First-principles data

amorphous gallium zinc oxide with an atomic Ga:Zn ratio of 1:5, Zn atom (neighbours O at 1.86 and 1.94 Å; H at 1.65 Å; nearest metal Ga at 2.68 Å; 1.58 Å from the defect) at an O vacancy holding one H (charge 0; as H on metal; the missing O was bonded to 1 Ga and 3 Zn; nearest metals Zn at 1.6 Å, Ga at 1.9 Å, Zn at 2.3 Å, Zn at 2.3 Å and Ga at 3.2 Å); LAK on r²SCAN geometries (remark: not checked against measurements; a learned potential made the glass; it may ionize in a larger cell; the isotropic part lacks core polarization; this form is never the stable one in HSE06); A<sub>iso</sub>(⁶⁷Zn) -48.0 MHz; principal ⁶⁷Zn hyperfine coupling constant of smallest magnitude -41.0 MHz; principal value of A(⁶⁷Zn) with the second-largest magnitude -46.8 MHz; principal ⁶⁷Zn HFCC (largest in magnitude) -56.2 MHz
amorphous In-Ga-Zn oxide (In:Ga:Zn = 1:3:6), Zn atom (neighbours O at 1.90, 2.02 and 2.27 Å; H at 1.62 Å; nearest metal Ga at 2.82 Å; 1.62 Å from the defect) at an O vacancy with one H 2.4 Å away (charge 0; as H on metal; the missing O was bonded to 1 Ga and 2 Zn; the metals nearest to the vacant site are Zn at 1.6 Å, Ga at 1.8 Å, Ga at 2.7 Å, Zn at 2.9 Å and Zn at 3.4 Å); HSE06 on r²SCAN geometries (remark: not checked against measurements; a learned potential made the glass; the isotropic part lacks core polarization; this form is never the stable one in HSE06); A<sub>iso</sub>(⁶⁷Zn) 16.1 MHz; principal ⁶⁷Zn hyperfine coupling constant of smallest magnitude 15.1 MHz; principal value of A(⁶⁷Zn) with the second-largest magnitude 15.5 MHz; principal ⁶⁷Zn HFCC (largest in magnitude) 17.7 MHz
amorphous InGaZnO4 of low density (5.53 g/cm³), Zn atom (neighbours O at 1.93, 2.02, 2.02 and 2.27 Å; H at 1.88 Å; nearest metal Zn at 2.96 Å; 1.88 Å from the defect) at an O vacancy with one H 2.3 Å away (charge 0; as H on metal; the missing O was bonded to 1 Ga and 2 Zn; the metals nearest to the vacant site are Ga at 1.6 Å, Zn at 2.0 Å, Zn at 2.7 Å, Ga at 3.0 Å and Ga at 3.7 Å); LAK on r²SCAN geometries (remark: not checked against measurements; a learned potential made the glass; the structure isn't a minimum in HSE06; it may ionize in a larger cell; the isotropic part lacks core polarization; this form is never the stable one in HSE06); A<sub>iso</sub>(⁶⁷Zn) 15.1 MHz; principal ⁶⁷Zn hyperfine coupling constant of smallest magnitude 10.6 MHz; principal value of A(⁶⁷Zn) with the second-largest magnitude 13.6 MHz; principal ⁶⁷Zn HFCC (largest in magnitude) 21.1 MHz